Within DFT-HSE06, a thin film exposing the (100) face of BaCaZn (approximately 14 Å thick, indexed in the ordered unit cell, with Mg on the outermost Ca sites) is found to have a calculated bandgap of 0.00 eV.
Within DFT-r2SCAN, the (10-10) surface of Mg$_{3}$Y$_{3}$CuSi$_{2}$ (space group P-62m, hexagonal) (18.5 Å slab) is found to have an E$_{surf}$ of 1.35 J/m².
Y substituting for Hf (13-fold site) in Hf4RhAu (space group P4/mmm) (1 in 16) was studied in HISS, where its average DOS within approximately ±0.4 eV of the Fermi level equals 0.417 states/eV per atom.
Within HSE03, a 2D sheet of InSbGeTe$_{4}$ (space group R3m, rhombohedral) (1 monolayer) is found to have a calculated bandgap of 0.65 eV.
Within r²SCAN+D3(BJ)+SOC, the (110) surface of Zr$_{2}$Ta$_{2}$Rh (space group I4/mmm, tetragonal) (7.0 Å slab) is found to have an average DOS within approximately ±0.2 eV of the Fermi level of 1.048 states/eV per atom.
Within DFT-HSE06, a neutral vacant Rh site (5-fold site) in MgLa$_{2}$Rh$_{3}$Ge$_{4}$ (space group P-4m2, tetragonal) (30 atoms per supercell) is found to have an average DOS within approximately ±0.4 eV of the Fermi level of 0.461 states/eV per atom.
Within DFT (LDA), S at the N position (site 2 of 2) in Nb$_{4}$Cr$_{4}$CN$_{3}$ (space group Amm2, orthorhombic) (1 of 6 replaced) (remark: doubtful: it includes the strain energy of another functional's geometry) is found to have an energy of substitution of 3.33 eV.
Within PET-OMat-S (machine-learned potential), Fe$_{6}$In$_{2}$Sn$_{3}$Pb (space group Imm2, orthorhombic) (remark: not the ground state) is found to have a compression modulus of 85 GPa.